Task: estimate the rev-vdW-DF2 result for the reaction Rh(acac)2* + H* → Rh(acac)* + Hacac* on Si-terminated MnP-type RhSi(011) (axes b < a < c) (Hacac: acetylacetone (enol), acac: acetylacetonate).
Answer: Rh-O bond length in the transition state (breaking bond) 2.99 Å, O-H separation at the saddle point for the nascent bond 1.28 Å, ν_imag of the transition state (magnitude, slab frozen) 911 cm⁻¹, net Bader charge on the adsorbate in the activated complex -1.75 e and ZPE difference between transition state and initial state -0.12 eV

Q: What does rev-vdW-DF2 give for the reaction Rh(acac)(CO)2* → Rh(CO)2* + acac* on Rh(111) precovered with 23.5 B per nm² (1.57 nm² cell, acac: acetylacetonate) (remark: the layer has a lower arrangement that the search missed; the saddle has no imaginary mode on a rigid slab; the surface itself rearranges; the search may have missed a lower arrangement of the layer)?
A: The Rh-O bond length in the transition state (breaking bond) is 2.29 Å, the net Bader charge on the adsorbate in the activated complex is -2.73 e and the ZPE difference between transition state and initial state is -0.03 eV.

Q: What does rev-vdW-DF2 give for the reaction Rh(acac)(CO)* → Rh(acac)* + CO* on Al/Rh-terminated RhAl(110) (acac: acetylacetonate) (remark: an earlier saddle may be higher)?
A: The Rh-O bond length in the transition state (breaking bond) is 2.48 Å, the ν_imag of the transition state (magnitude, slab frozen) is 101 cm⁻¹, the net Bader charge on the adsorbate in the activated complex is -2.24 e and the ZPE difference between transition state and initial state is -0.03 eV.